Simulation summary

At the PBEsol level, Sr2CaO3 in P-3m1 (-1% biaxial strain in the (0001) plane) (remark: without LO-TO splitting) shows an ω<sub>max</sub>(Γ) of 476 cm⁻¹.